Calculated properties

formula & symmetry & case & theory & remark & result \\
\hline
amorphous ZrO2 & - & reaction Zr-O + NH3 → Zr-NH2 + H-O of one molecule with one Zr-O bond, at one 2.02 Å bond picked as typical, with the attacked Zr bonded to 7 O, and the leaving O to 3 Zr at angles of 107° and 145° to the bond & r2SCAN+rVV10 & barely checked against measurements; a learned potential made the glass; other bonds change too; probably about 0.2 eV too low, to judge by coupled cluster on molecules; the search is unsure in glasses with a metal; the attacked bond doesn't fully break & transition state energy E$_{TS}$ (referenced to the free gas and pristine glass) 2.88 eV \\
reaction Ir(MeCp)(cod)* → Ir(cod)* + (MeCp)* on Ir(111) precovered with 0.6 (MeCp) per nm² & - & 1.61 nm² cell, cod: 1,5-cyclooctadiene & harmonic transition-state theory on RPBE//rev-vdW-DF2 & the saddle is mainly another motion than the bond's breaking; may be too fast, as any rise to the separated fragments isn't counted; the reactant is unbound in this method, so this means little & log₁₀ of the forward rate constant k$_{f}$ (s⁻¹) at 200 °C -4.2; log₁₀ of the forward rate constant k$_{f}$ (s⁻¹) at 300 °C -1.2; log₁₀ of the forward rate constant k$_{f}$ (s⁻¹) at 400 °C 1.0 \\
Ga$_{2}$O$_{3}$ in the amorphous phase & - & O atom (bonded to 3 Ga; 3.35 Å from the defect) at interstitial H (charge +1; as a hydroxyl; nearest metals Ga at 2.3 Å, Ga at 2.4 Å, Ga at 2.5 Å, Ga at 2.7 Å and Ga at 3.1 Å) & r²SCAN & not checked against measurements; a learned potential made the glass; without the cell's charged background, about 0.2 eV higher per unit of positive charge; with the core hole its sign may differ & O 1s binding energy shift in the initial-state approximation, relative to the O mean in the pristine film 0.13 eV; initial-state ΔBE(O 1s) vs. the same atom without the defect 0.00 eV \\
gaseous ZnF2 & - & p = 10 Pa, p(N$_{2}$) = 100 Pa & unimolecular rate theory on ωB97M(2)//PBE0-D3(BJ) & the same calculation in ωB97M-V missed its lab check on main-group rates & upper bound on the total one-step unimolecular decomposition rate constant, as log10(k/s⁻¹), at 100 °C -57.6; upper bound on the total one-step unimolecular decomposition rate constant, as log10(k/s⁻¹), at 200 °C -43.1; upper bound on the total one-step unimolecular decomposition rate constant, as log10(k/s⁻¹), at 300 °C -33.7; upper bound on the total one-step unimolecular decomposition rate constant, as log10(k/s⁻¹), at 400 °C -27.2 \\
hydrogen-passivated Si(100)-2×1 surface with a single H on every dimer atom & - & O atom (in C2HF3O2; bonded to H and C) of reacted CF3COOH (inserted into a surface Si-Si bond), θ = 0.85 nm⁻² & PBEsol ΔSCF on r2SCAN+rVV10 geometries & not checked against measurements; other products may be lower & O 1s core-electron binding energy shift (ΔCEBE) relative to the O with bonded neighbours H and C in CF$_{3}$COOH vapour -3.35 eV \\
interstitial O in a stack of amorphous Ta2O5 between TiN(001) electrodes & - & 1.9 Å from the electrode's outer plane at interface 1, 8.6×10¹³ per cm² & r²SCAN & one site in one model; the defect moves or rebonds away from this site; not checked against measurements & formation energy at the Fermi energy of the electrode, using the O$_{2}$ molecule as the chemical potential reference -3.39 eV \\
a-SiO$_{2}$ (4.1 OH/nm²) & - & band of the bend of OH bonded to Si (mixed with the Si-O stretch of OH bonded to Si; motion of the slab's own bonds; the higher in wavenumber of 2 such; one mode per cell) at the reacting site before the step O-H* + O-Hf(NEtMe)3* → (O)2Hf(NEtMe)2* + HNEtMe (earlier: Hf(NEtMe)4 binds at O-H and loses NEtMe as HNEtMe), computational cell 1.5 nm² in area & GGA-PBEsol & not checked against measurements; one small patch, and a learned potential made the glass & IR intensity per cell with the field normal to the surface 1.6 km/mol \\
dissociative ionization of gaseous ZrF$_{2}$Cl$_{2}$ into ZrF$_{2}$Cl + Cl⁺ + 2 e⁻ by electron impact & - & - & B2GP-PLYP-D3(BJ)//ωB97X-D3(BJ) & not checked against measurements & thermochemical threshold E$_{th}$(0 K) 17.91 eV \\
Ru (0001), bare & - & bis(ethylcyclopentadienyl)ruthenium adsorbed on a full inhibitor layer of butanethiol (bound by BuSH → C4H9S* + ½ H2; 5.7 per nm²), 1.57 nm² of surface per supercell & rev-vdW-DF2//r2SCAN+rVV10 & not checked against measurements & molecular adsorption energy (negative if bound) -0.49 eV \\
P21/c ZrO$_{2}$ with 12.5% of the cations replaced by Y, charge-balanced by O vacancies at 3.12% site concentration & - & coherent with the (111) plane of the polar phase at +2% biaxial strain, in its own most stable orientation, one SQS supercell (Zr$_{28}$Y$_{4}$O$_{62}$) & DFT-LDA & not checked against measurements & mean static dielectric constant at fixed strain 20.1; static relative permittivity perpendicular to the film plane, strain held fixed, long axis inclined about 55° and twofold axis about 55° to the normal, the normal within the obtuse monoclinic angle 20.3; mean electronic dielectric constant 5.25; lowest principal static dielectric constant at constant strain 17.8; second-largest principal static permittivity at constant strain 20.6; maximum principal value of the clamped static dielectric tensor (constant strain) 21.9 \\
bare (110)-oriented tungsten surface & - & ordered monolayer of the carboxylic acid C3H6O2 (R-COOH → RCOO* + ½ H2, R = ethyl) & rev-vdW-DF2 & not checked against measurements; a small difference, which magnifies errors & reaction energy per additional molecule as coverage goes from 4.04 to 4.72 nm⁻² (negative if favourable) -2.6 eV \\
monoclinic (P21/c) Hf0.5Zr0.5O2 with Sr on 3.12% of the cation sites and compensating vacancies on 1.56% of the O sites & - & clamped to the polar phase's (001) plane at +1% biaxial strain, in its own lowest orientation, one quasi-random Zr16Hf15SrO63 cell & r2SCAN+rVV10 & not checked against measurements & min(a$_{pc}$, b$_{pc}$, c$_{pc}$) 5.097 Å; intermediate edge length of the pseudocubic cell 5.239 Å; largest of the three pseudocubic cell lengths 5.314 Å \\
Rh_5 cluster on the clean ZrN(100) surface & - & minimum-energy configuration found, non-reacted with the surface & r2SCAN+rVV10 & this method missed its lab check & binding energy per atom relative to isolated adatoms (positive = bound) 0.54 eV; single-atom removal energy, referenced to an isolated adatom on the surface 1.15 eV; energy per atom relative to the bulk metal 0.68 eV; energy released per atom on forming the adsorbed cluster from free gas-phase atoms (positive if exothermic) 5.10 eV; E$_{frag}$ (3 + 2 atoms, fragments adsorbed) 1.05 eV \\
InGaZnO$_{4}$ in the amorphous phase & - & In atom (bonded to 4 O and 1 H; to 4 O without the defect; 2.16 Å from the defect) at an O vacancy holding one H (charge -1; as H on metal; the missing O was bonded to 2 In and 1 Ga; nearest metals In at 1.9 Å, In at 2.5 Å, Ga at 3.1 Å, Ga at 3.7 Å and Ga at 3.8 Å) & r²SCAN & not checked against measurements; a learned potential made the glass; it may ionize in a larger cell; metals trap two of the electrons, and in HSE06 such forms are almost never as stable as charge +1; without the cell's charged background, about 0.2 eV higher per unit of positive charge; with the core hole its sign may differ & In 1s binding energy shift in the initial-state approximation, relative to the In mean in the pristine film 0.20 eV; initial-state ΔBE(In 1s) vs. the same atom without the defect 0.34 eV \\
amorphous HfO$_{2}$ with F (rearranged, 0.8 O replaced per nm², 2 F added per O removed) & - & removal of one surface atom as HfF4(g), periodic surface cell, 1.20 nm² in area & RPBE//r2SCAN+rVV10 & not checked against measurements; an upper bound; one patch of a glass that a learned potential made & minimum removal energy over the sites sampled, any ligands coming from the surface 1.86 eV \\
the aqueous conversion of [Ti(PO4)(OH)3(H2O)]²⁻ (distorted octahedral, singlet, ligand bound by 2 phosphoryl O) to [Ti(PO4)(OH)3]²⁻ (trigonal bipyramidal, singlet, ligand bound by 2 phosphoryl O) & - & balanced by liquid water; ligand, in any protonation state: phosphate & ωB97M-V/SMD//B3LYP-D4 with no outer waters & not checked against measurements & Gibbs energy change under standard-state conditions at 25 °C -1.7 kJ mol⁻¹ \\
GaN & P63mc & ordered alloy with In on 1 of 2 Ga sites, wurtzite structure, neutral GaInN2 cell of symmetry P3m1, In fills whole (0001) planes, in tension along [0001], other stresses relaxed & r²SCAN & - & elastic strain energy per atom under a tensile strain of 15% 221.9 meV atom⁻¹; elastic strain energy per atom under a tensile strain of 16.2% 252.0 meV atom⁻¹; elastic strain energy per atom under a tensile strain of 17.5% 281.2 meV atom⁻¹ \\
a Si dangling bond (backed by three O) near the interface of nitrided SiO2 on Si(110) & - & 6.1 Å into the amorphous SiO2 from interface 1, total charge 0, reaction: Si• + H2 → Si-H + H & LC-ωPBE + transition-state theory with a kT/h prefactor & one path at one site in one model; the same calculation in HSE06 missed its lab check & log10(k$_{forward}$ [s⁻¹]), ZPE included, at 125 °C 7.9; log10(k$_{forward}$ [s⁻¹]), ZPE included, at 400 °C 10.2; log10 of the backward rate constant in s⁻¹, including ZPE correction, at 125 °C 10.6; log10 of the backward rate constant in s⁻¹, including ZPE correction, at 400 °C 11.8 \\
scandium trialuminide & Pm$\bar{3}$m & substitutional Nb on the Al sublattice at an anti-phase boundary on (111), shift vector (1/2)[1$\bar{1}$0], taking its bulk site as zero & PBEsol on rescaled r2SCAN geometries (VASP) & not checked against measurements & segregation energy at a site with 8 aluminum and 4 scandium neighbours, 1.1 Å from the fault centre -0.146 eV; segregation energy at a site with 9 aluminum and 3 scandium neighbours, 1.1 Å from the fault centre -1.317 eV \\
4H-silicon carbide & P6$_{3}$mc & point defect Cr$_{\mathrm{Si}}$, at the 2b Wyckoff position with 4 C nearest neighbours, average distance 1.89 Å & HSE & this method missed its lab check on levels & no-phonon line energy for hole trapping by the defect in charge state -1 2.37 eV; relaxation energy for hole capture in charge state -1 0.37 eV; mean phonon energy ħω for hole capture at q = -1 90 meV; Huang–Rhys factor (lower bound) for hole capture in the -1 charge state 4.2; crossing-point barrier for nonradiative multiphonon hole capture by the center in charge state -1 2.65 eV; luminescence band maximum for radiative capture of a hole by the defect with charge -1 1.99 eV \\
Cu self-diffusion along the coincidence interface of Cu(111) with bcc Ta(110) & - & domain matching at 14:10 surface unit cells, 10.2° twist, Ta carrying strains of 3.1% and -2.7% & RPBE & the same calculation in r2SCAN missed its lab check; an idealized interface & Q along [$\bar{1}$01] (formation + migration) 1.09 eV; Q along [1$\bar{2}$1] (formation + migration) 1.09 eV; change in diffusion activation energy from bulk to boundary (direction of lowest activation energy) -0.61 eV \\
Ag in place of one Si atom 2.6 Å below the Si-terminated MnP-type RhSi(011) surface & - & axes b < a < c & rev-vdW-DF2 & this method missed its lab check on pure metals & E$_{sub}$ (Ag replacing Si, solid Ag and Si as references) 3.31 eV; E$_{segr}$ from a like site at 4.2 Å depth to this site (negative if exothermic) -0.12 eV \\
zirconium monosilicide & Cmcm & point defect Vac$_{\mathrm{Si}}$ & LAK + defect scattering theory & not checked against measurements; may not be converged with the cell's size & direction-averaged residual resistivity per atomic percent in the dilute limit 36.6 μΩ cm per at.% \\
incorporated water (one molecule, as H2O or two hydroxyls) in amorphous In-Ga-Zn-O with [In]:[Ga]:[Zn] = 2:3:1 & - & charge 0, as two hydroxyls, with O bonded to In at 2.09 Å, In at 2.21 Å, and O bonded to Zn at 1.94 Å, In at 2.14 Å & r²SCAN & a learned potential made the glass & ω$_{max}$ of the defect (harmonic, host fixed) 3603 cm^-1; mean q$_{Bader}$ of that O -1.26 e \\
amorphous Al$_{2}$O$_{3}$ surface with an OH density of 7.2 nm⁻² & - & reaction O-[C3H7Cl2Si]* + MoCl5 → O-MoCl4* + [C3H7Cl2Si]Cl at a full inhibitor layer of trichloro(propyl)silane (bound by Si(nPr)Cl3 + H* → SiC3H7Cl2* + HCl; 2.7 per nm²), 1.11 nm² of surface per supercell & optB88-vdW//r2SCAN+rVV10 & not checked against measurements; one patch of a glass that a learned potential made; the slab has a lower form & saddle-point energy relative to the isolated reactants 0.64 eV; transition-state energy relative to the adsorbed state 1.71 eV; reaction energy from the separated reactants to the adsorbed products -0.34 eV; ΔE$_{rxn}$ (separated reactants → separated products) 0.06 eV \\
amorphous InGaZnO_x (In/Ga/Zn molar ratio 2/1/1) & - & O atom (bonded to 3 In; 3.16 Å from the defect) at an O vacancy holding one H (charge -1; as H on metal; the missing O was bonded to 2 In and 1 Ga; nearest metals In at 1.9 Å, Ga at 2.1 Å, In at 2.3 Å, Zn at 2.7 Å and Zn at 3.2 Å) & LAK on r2SCAN geometries & such values missed their lab check; a learned potential made the glass; it may ionize in a larger cell; metals trap two of the electrons, and in HSE06 such forms are almost never as stable as charge +1 & C_Q (e²qQ/h) of ¹⁷O 5.03 MHz \\
one Rh atom on free-standing monolayer 1H-MoSe2 with a vacancy of one Mo and three of its Se neighbours (cut from the upper face) & - & - & rev-vdW-DF2 on r2SCAN+rVV10 geometries & not checked against measurements; leaving the opening costs more & activation energy for passing through the sheet from above, starting from the landing site 0.85 eV; out-of-plane diffusion barrier across the sheet from the bottom side, from the landing site 0.85 eV \\
a single Cu adatom at a B step (with a triangular microfacet) of Co(0001) & - & - & transition-state theory on RPBE & the same calculation in r2SCAN+rVV10 missed its lab check on barriers & step-edge diffusion hop rate per path along the lower side of the step at 25 °C 2.2e+07 s⁻¹; step-edge diffusion hop rate per path along the lower side of the step at 100 °C 2.2e+08 s⁻¹; step-edge diffusion hop rate per path along the lower side of the step at 250 °C 2.9e+09 s⁻¹; step-edge diffusion hop rate per path along the lower side of the step at 400 °C 1.2e+10 s⁻¹ \\
tetragonal P4mm BaTiO$_{3}$(001) slab between two TiC(001) contacts held at the same potential & - & 17 cation planes thick, ending in BaO, rock-salt TiC strained to fit the film, abrupt single-domain model, at the interface that the polarization points toward & r2SCAN+rVV10 & not checked against measurements; the electrode is strained by up to 8.2% & interface distance d from the film's terminal cations to the electrode's first atomic layer 2.91 Å; intralayer buckling of the electrode's 1st layer 0.32 Å; net charge of the nearer electrode half by Bader partitioning, normalised to interface area -1.51 e/nm²; average Bader charge of the film's outermost O atoms -1.24 e; maximum protrusion of film oxygen beyond the film's outermost cations -0.13 Å \\
LuNiB$_{4}$ & Pbam & r2SCAN-optimized geometry with lattice parameters c < a < b & LAK & - & Sharvin conductance per unit area through the (111) plane 0.539 ×10¹⁵ S/m² \\
(111)-oriented CoSi$_{2}$–C–CoSi$_{2}$ sandwich with Si-terminated CaF2-structure leads and 11.4 interlayer atoms per nm² & - & bottom-up layer sequence, 0° between close-packed rows, leads aligned with one another & r²SCAN & an idealized interface; a lower structure may exist & average net charge of the interlayer's carbon atoms from Bader partitioning -0.99 e; smallest distance between an carbon atom and any silicon atom 1.81 Å; smallest distance between an carbon atom and any cobalt atom 2.10 Å \\
N_O defect in a-In-Ga-O (In/Ga = 2/1) & - & parent site O, CN = 4: Ga 1.90 Å, In 2.14 Å, In 2.20 Å, In 2.43 Å, Fermi level: CBM, references: ½N$_{2}$, ½O$_{2}$ & HISS & a learned potential made the glass; not checked against measurements, and a related check on crystals missed; one site in one model & E$_{f}$ (q = +1) 6.15 eV; E$_{f}$ (q = -1) 4.04 eV \\